Computed values

According to r²SCAN+rVV10, NiSe4 (space group P1) has a formation energy per atom of -0.18 eV/atom.
According to r²SCAN+rVV10, Pb2F3 (space group P4/mmm) has a net magnetization of 0.00 μ_B/atom.
At the HSE06+D3 level, Cd2GeTe4 (space group I-4) shows a calculated min. direct gap of 1.34 eV, a bandgap calculated with spin–orbit coupling (SOC) of 1.05 eV, a density of 6.15 g cm⁻³ and an E_hull (compound itself excluded from the hull) of 7 meV atom⁻¹.
According to r²SCAN+rVV10, PbZr3O2 (space group P-4m2) has an average volume per atom of 17.1 Å³/atom.